| formula | symmetry | case | functional | ionization energy [eV] | measured |
|---|---|---|---|---|---|
| lanthanum gallium hafnium oxide (La3Ga5HfO14) | P321, no. 150 | (10-10) slab, outermost layer Ga, subsurface O, from the bulk band edges | r²SCAN | 7.95 | - |
| tin disulfide (SnS2) | Fd-3m, no. 227 | (1 0 0) slab, outermost layer SnS2, subsurface SnS2, from the bulk band edges | HSE | 7.11 | SnS2 (P-3m1): ionisation energy = 6.44 eV (single crystal, 300 K, slight surface contamination, possible band bending, XPS) |